First-principles data

YRe2SiC [Cmcm], -1.5% uniaxial strain along [100]
functional: PET-OMat-S (machine-learned potential)
strain energy: 1.724 meV/atom
uniaxial normal stress (compression negative): -2.212 GPa

ordered Na0.5Li0.5WO2 [No. 12], uniaxial [010] strain of +4.5%, laterally clamped
functional: PET-OMat-S (machine-learned potential)
strain energy: 5.236 meV/atom
uniaxial normal stress (compression negative): 2.479 GPa

Fe2O3 [No. 167], -2% strain applied along the [0001] axis
functional: MACE-MPA-0 (machine-learned potential)
strain energy: 2.292 meV/atom
uniaxial normal stress (compression negative): -3.164 GPa

HfSSe [P3m1], +1.5% shear strain between [1-100] and [11-20]
functional: PET-MAD-S 1.6+D3(BJ) (machine-learned potential)
strain energy: 0.871 meV/atom
shear stress τ: 0.779 GPa

MoVO5, two-dimensional (2D) nanosheet, uniaxial strain of +2% in the sheet plane, transverse to the shortest primitive vector
functional: SevenNet-l3i5 (machine-learned potential)
strain energy: -0.369 meV/atom
2D uniaxial stress σ (positive in tension): 0.037 N/m

Pd6SiGe2 [No. 143], +1.6% biaxial strain parallel to (0001)
functional: MACE-MPA-0 (machine-learned potential)
strain energy: 2.087 meV/atom
direction-averaged in-plane stress σ_ip (positive for tension): 1.280 GPa

HgCs2F4 [No. 139], +3% biaxial strain parallel to (001)
functional: PBE+D3(BJ)
strain energy: 7.244 meV/atom
direction-averaged in-plane stress σ_ip (positive for tension): 1.685 GPa

GaLiCl4 [No. 12], +1.5% strain applied along the [010] axis
functional: PBE+D3(BJ)
strain energy: 0.821 meV/atom
uniaxial normal stress (compression negative): 0.892 GPa

Ag2HgI4 [I-4], +1.2% biaxial strain in the (001) plane
functional: DFT (PBEsol)
strain energy: 0.556 meV/atom
direction-averaged in-plane stress σ_ip (positive for tension): 0.208 GPa

LaCo2GeSi [I4mm], -2.25% biaxial strain in the (110) plane, other dimensions held
functional: MACE-MPA-0 (machine-learned potential)
strain energy: 15.15 meV/atom
direction-averaged in-plane stress σ_ip (positive for tension): -6.858 GPa

ordered Si0.5Ge0.25Sn0.25 [No. 6], +4.5% biaxial strain parallel to (010)
functional: PET-MAD-S 1.6 (machine-learned potential)
strain energy: 40.11 meV/atom
direction-averaged in-plane stress σ_ip (positive for tension): 5.546 GPa

HfSnS2Te2, sheet, +3% uniaxial strain in its plane, at right angles to a shortest lattice vector
functional: PET-OMat-S (machine-learned potential)
strain energy: -0.851 meV/atom
2D uniaxial stress σ (positive in tension): -0.274 N/m